Calculated properties

[r2SCAN meta-GGA] amorphous indium zinc oxide with an atomic In:Zn ratio of 1:5, O atom (bonded to 5 Zn; 3.83 Å from the defect) at interstitial H (charge +1; as a hydroxyl; nearest metals Zn at 2.4 Å, Zn at 2.6 Å, Zn at 2.6 Å, Zn at 2.8 Å and Zn at 2.9 Å) (remark: not checked against measurements; a learned potential made the glass; includes a lasting rearrangement of the glass; without the cell's charged background, about 0.2 eV higher per unit of positive charge; with the core hole its sign may differ): O 1s binding energy shift in the initial-state approximation, relative to the O mean in the pristine film = 0.03 eV, initial-state O 1s core-level binding energy shift relative to the same atom in the defect-free structure = -0.08 eV
[HSE06 hybrid DFT] m-ZrO2, Ta at the Zr position, charge 0, spin 1/2, about C1 symmetry, nucleus: Zr with 7 O at 2.06 to 2.27 Å, 3.47 Å from the atom with the most spin (remark: hardly checked against measurements for such a metal; the isotropic part lacks core polarization): ⁹¹Zr anisotropic hyperfine coupling constant b (A∥ = a + 2b) = -0.43 MHz
[r2SCAN+rVV10] bare (110) surface of rutile TiO2, etch step SF6(g) → F (on 1 Ti) + SF5 (on 1 O) (SF6 breaking its S-F bond), 1.15 nm² cell (remark: sensitive to the slab's thickness): zero-point correction to the adsorption energy before reaction = 0.02 eV, ZPVE correction to ΔE_rxn (product relative to separated reactants) = 0.01 eV
[PBEsol on r2SCAN geometries] Ag interstitial in a-AlN, charge -1, Fermi level at mid-gap, mean over cells' lowest sites (remark: not checked against measurements; a learned potential made the glass): E_sol (ref. bulk Ag) = 2.54 eV, solution energy (atomic Ag reference) = -0.55 eV
[r2SCAN meta-GGA] m-HfO2, S at the O position next to Ca at the Hf position, in its lowest form at each charge (remark: not checked against measurements): lowest principal value of the force dipole tensor at defect charge q = 0 (positive when it dilates the crystal) = 13.8 eV, intermediate eigenvalue of the elastic dipole tensor in charge state 0 (positive for lattice expansion) = 18.7 eV, largest principal value of the elastic dipole tensor in charge state 0 (positive for lattice expansion) = 31.5 eV
[ωB97M-V without VV10//ωB97X-D3(BJ)] gaseous Y(NEtMe)2(OH), name: bis(ethylmethylamido)(hydroxo)yttrium (remark: not checked against measurements): mean static electronic polarisability = 20.9 Å3
[r2SCAN meta-GGA] ZrSiO4 [I41/amd], Pd at an interstitial site, in the lowest form on its migration path (remark: a rival form or path lies close; not checked against measurements): relaxation volume in charge state 0 = 11.1 Å3
[r2SCAN with semicore states] amorphous In-Ga-Zn-O (In:Ga:Zn = 3:2:1), O atom (bonded to 2 In and 2 Ga at 1.89 to 2.31 Å), defect-free, quenched sample 6 (remark: such values missed their lab check; a learned potential made the glass): C_Q(¹⁷O) = 2.37 MHz
[LC-ωPBE-D3(BJ)/SMD//B3LYP-D4] aqueous reaction of NH3 with Si(NH2)3–NH2 (a molecular model of silicon nitride) to cleave the Si–N linkage, 3 further explicit waters, etchant at 1 mol/L, associative path (remark: this method missed its lab check): ΔG(separated reactants → adduct IM3) at 25 °C = 55.9 kJ mol⁻¹, G_rel of the product complex (25 °C, reference: infinitely separated reactants) = 3.0 kJ mol⁻¹
[LAK on r2SCAN geometries] amorphous indium zinc oxide with an atomic In:Zn ratio of 1:2, O atom (bonded to 3 In; 3.57 Å from the defect) at an O vacancy (charge +2; the missing O was bonded to 3 In and 1 Zn; nearest metals In at 2.2 Å, Zn at 2.2 Å, In at 2.5 Å, In at 2.5 Å and Zn at 3.2 Å) (remark: such values missed their lab check; a learned potential made the glass; includes a lasting rearrangement of the glass): C_Q(¹⁷O) = 4.56 MHz
[r2SCAN ΔSCF] W(110)/a-SiO2/W(110) (+1.8 O/nm²), added O atom (bonded to 6 W at 1.96 to 2.68 Å; 3.6 Å into the electrode from the electrode's outer plane) at interstitial O (3.6 Å into the electrode from the electrode's outer plane) in a stack (remark: atoms' shifts narrowly missed their lab check; one small model of the interface; the stack has a lower, rebuilt form): O 1s core-electron binding energy (CEBE) from the Fermi level, with one-line calibration to experiment = 532.06 eV
[RPBE//rev-vdW-DF2] CH3CHCH2* dissociation into CH3CHCH* + H* on ScSi(010) (Sc/Si termination, c < a < b setting): forward activation barrier from the adsorbed reactant = 0.75 eV, ETS − E(gas-phase reactant) = 0.72 eV
[HSE06-D3(BJ)//r2SCAN+rVV10] a-HfOF2, reaction Hf* + CO(g) → Hf(CO)* at a top Hf atom (originally bonded to 6 F), 1.39 nm² cell (remark: not checked against measurements; a state may be metastable; one site of one small amorphous model): reaction energy of the ligand uptake step = -0.34 eV
[r2SCAN+rVV10] α-cristobalite SiO2(101) surface with 4.9 single silanols/nm², etch step (*O)SiF3 + HF(g) + H2O(g) → *OH + H2O(g) + SiF4(g) (HF breaking the last Si-O back bond, with H2O as the proton's relay), 1.63 nm² cell (remark: this method missed its lab check on barriers; a barrierless path may exist; a higher saddle may lie on the way; the saddle covers only a later part of the step; the saddle covers only part of the step): E_act (adsorbed reactants → TS) = 0.53 eV, TS energy relative to isolated reactants = -0.86 eV, reverse activation energy relative to the adsorbed products = 0.31 eV, overall activation barrier including desorption (largest uphill energy difference from any state to a later one) = 1.40 eV
[DFT (PBEsol)] single adsorbed titanium atom on (111)-oriented rhodium strained 1.5% in biaxial tension (remark: not checked against measurements): Ea for hopping along the fast-diffusion direction = 0.319 eV
[rev-vdW-DF2] bare monoclinic WO3(001), ordered monolayer of the thiol C6HF5S (R-SH → RS* + H*, R = pentafluorophenyl, H* on a surface anion), 1.84 molecules per nm², 1 per cell (remark: not checked against measurements; protons moved, so the layer isn't quite the equation's product): ΔE_rxn per molecule (vs uncoated surface + gas, negative if favourable) = -0.91 eV, SAM formation energy per area vs the unfunctionalized surface and gas-phase precursor (favorable when negative) = -1.7 eV/nm²
[LAK with a full core hole on r2SCAN geometries] low-density a-InGaZnO4 (ρ = 5.53 g/cm³), random O atom, defect-free (remark: such values missed their lab check; a learned potential made the glass): mean of 64 site-resolved O K-edge NEXAFS onsets (threshold of 0.25 Mb, spectra broadened by 1 eV and calibrated to the experimental peak of ZnO) = 531.95 eV, O K-edge XANES onset energy (minimum across 64 sites, 0.25 Mb cross-section criterion, 1 eV broadening, energy scale aligned with the measured ZnO peak) = 530.48 eV, highest O K-edge XAS onset energy among 64 sites (at a cross section of 0.25 Mb, broadened by 1 eV, aligned to the experimental ZnO peak) = 532.79 eV, 1σ width of the distribution of O K-edge absorption onset energies over 64 sites = 0.45 eV, mean E_onset at the O K edge (5 sites bonded to 2 Ga + 1 Zn, threshold 0.25 Mb, broadening 1 eV, calibrated to expt. ZnO peak) = 532.34 eV, mean E_onset at the O K edge (5 sites bonded to 1 Ga + 2 Zn, threshold 0.25 Mb, broadening 1 eV, calibrated to expt. ZnO peak) = 532.10 eV
[HISS + transition-state theory with a kT/h prefactor] threefold-coordinated Ga with a dangling bond, bonded to two As and one O, near the interface of Al2O3 on the cation-terminated In0.5Ga0.5As(001) surface, 0.5 Å into the In0.5Ga0.5As from interface 2, the lower cation-terminated (001) face of In0.5Ga0.5As against Al2O3, total charge 0, reaction: Ga-Cl + H2O → Ga-OH + HCl (remark: one path at one site in one model; not checked against measurements): decadic logarithm of the forward rate constant in 1/s, corrected for zero-point energy, at 125 °C = -6.6, decadic logarithm of the forward rate constant in 1/s, corrected for zero-point energy, at 400 °C = 1.6
[ωB97X-D3(BJ)] gaseous MnCp(CO)2(NCMe)⁺, doublet, cation of: (acetonitrile)dicarbonyl(cyclopentadienyl)manganese: shortest center-to-ligand Mn-C distance = 1.885 Å, center-to-ligand d_max(Mn–C) = 2.164 Å, Mn–N interatomic distance = 1.981 Å, C-Mn-C bond angle = 87 °, angle between the Mn–C bond and the Mn–Cp centroid vector = 122 °, bond angle ∠(C–Mn–N) = 95 °
[HSE06 hybrid DFT] V_O–2H complex near the o-HfO2(100)/a-SiO2 interface, 0.3 Å into the orthorhombic HfO2 from interface 1 (remark: one site in one model; includes a wider rearrangement of the stack; not checked against measurements): E_bind(2 H) referenced to free atoms, positive for binding, q = +2 for both initial and final states = 4.93 eV, E_bind(2 H) referenced to free atoms, positive for binding, q = +1 for both initial and final states = 4.84 eV, binding energy (positive if bound) relative to 2 free H atoms (Fermi level at mid-gap of orthorhombic HfO2) = 4.93 eV
[rev-vdW-DF2] AlH3(N(CH3)3) adsorbed on Al-terminated γ-TiAl(110) precovered with 6.6 I per nm², 1.37 nm² cell (remark: this method missed its lab check on clean surfaces; the layer rearranges into a higher form than its reference, and a lower one may exist; it may split as it lands; may include a further rebuilding of the surface; it binds differently on the clean surface): coverage-induced change in adsorption energy from the clean surface (positive if weaker) = 0.90 eV
[HSE06 ΔSCF on r2SCAN+rVV10 geometries] a-Al2O3 functionalized with OH at 7.2 groups/nm², C atom (bonded to 3 H and N; one of 4 alike) of intact adsorbed Hf(NEtMe)4, coverage 0.45 per nm² (remark: its lab check passed, but had no case like this; one small patch, and a learned potential made the glass; the surface is metastable, as it has a lower form; at best metastable, as a reacted form is lower): EB(C 1s) (adsorbate-free surface E_vac = 0, calibrated to one experimental line) = 290.61 eV
[DFT (PBEsol)] adsorbed Cu2 cluster on fully H-capped 4H-SiC(0001) (one Si–H bond per top-layer Si), lowest form found, unreacted with the surface (remark: the same calculation in r2SCAN+rVV10 missed its lab check; rests on an intact structure that is metastable against reacting with the surface): Eb/n relative to isolated adatoms (positive = attractive) = 0.58 eV, adatom detachment energy (one atom, final state an isolated adatom) = 1.16 eV
[rev-vdW-DF2] (0001)-oriented β-Si3N4 with 6.0 NH2 and 6.0 NH surface species per nm², band of the antisymmetric deformation of CH3 bonded to N (mixed with the antisymmetric deformation of CH3 bonded to C; scissor of CH2 bonded to C and N; 5 modes per cell) at the reacting site before the step N-Hf(NH2)(NEtMe)2* + NH3 → N-Hf(NH2)2(NEtMe)* + HNEtMe (earlier: Hf(NEtMe)4 binds at N-H and loses NEtMe as HNEtMe, then NH3 replaces the grafted group's NEtMe with NH2, releasing HNEtMe), 1.5 nm² cell (remark: such values missed their lab check in r2SCAN+rVV10): harmonic vibrational frequency (intensity-weighted average) = 1439 cm-1